DFT results

r2SCAN+SOC gives AsSb₂S₄ (No. 166) a calculated bandgap of 0.0 eV.